With HISS, we obtain for cubic Ti₃AuN (Pm3̄m) (remark: doubtful: the cells may be in different spin or electronic states, so their differences needn't come from the stated change) a total magnetic moment per atom of 0.4 μB per atom.